DFT results

At the LDA level, FeBaO3 (No. 221) shows a C44 of 132.9 GPa, a highest spin magnetic moment among all atomic sites of 2.484 Bohr magnetons, a Hill-averaged Poisson ratio of 0.245, a longitudinal sound speed in the polycrystalline material of 6.826 km/s, a transverse acoustic velocity v_T in polycrystalline form of 3.965 km/s and a Debye temperature (elastic) of 583.5 K.
According to PBE, neutral V_Cd (site 3 of 3) in CdMg (No. 156) (24-atom supercell, Mg-rich conditions) (remark: doubtful) has a formation enthalpy of 0.57 eV.
According to HSE06@PBE, a (001) slab of LuNbO4 (lutetium orthoniobate) (No. 13) (10.4 Å thick) has an electron affinity χ of 3.08 eV.
Measurements on undoped C (diamond, Fd-3m) find a band gap of 5.4 eV (0 K). According to GFN1-xTB (tight binding), P substituting for C in lonsdaleite (C) (P63/mmc) (1 in 48) has a computed width of the largest electronic gap close to E_F of 5.339 eV and a computed HOMO-LUMO gap of 0.000 eV.
According to PBE+D3(BJ), neutral V_Se (next to 2 Mo and 1 W) in Mo3WSe3Te5 (No. 6) (supercell of 24 atoms) has a N(E) within ~0.4 eV of E_F of 0.373 states/eV per atom.
At the rev-vdW-DF2 level, Al5PAs4(11-20) (No. 160) (8.0 Å thick) shows a computed lowest direct bandgap of 1.470 eV.
According to PBEsol, TiZrSiGe(010) (No. 11) (3.7 Å thick) has a work function φ of 3.99 eV.
According to HSE06, a sheet of CdI2-type hafnium(IV) selenide (3 ML) has a VBM depth below vacuum of 5.93 eV.
At the PBEsol level, Bi substituting for Sn (site 1 of 2) in ottemannite Sn2S3 (Pnma) (12.5% Bi) shows an a-axis lattice constant of 9.003 Å, a lattice constant b of 3.806 Å, a c-axis lattice parameter of 13.61 Å, an average bond length at the dopant site (6 nearest neighbors) of 2.760 Å and a change in cell volume per atom of 1.902 %.
According to PBEsol, O_P in Ca2P (No. 166) (biaxial ε_∥ = -1% on (0001), 25% O) has a N(E) within ~0.4 eV of E_F of 0.509 states/eV per atom.
In experiments on CaS (Fm-3m), the bulk modulus is 64 GPa. According to PET-MAD-S 1.6+D3(BJ) (machine-learned potential), rocksalt calcium monosulfide (No. 225) has a bulk modulus B_0 of 62 GPa.
At the optB88-vdW level, WMo3Se8 (Pmm2) (remark: doubtful: it includes the strain energy of another functional's geometry) shows a formation enthalpy of -0.65 eV/atom.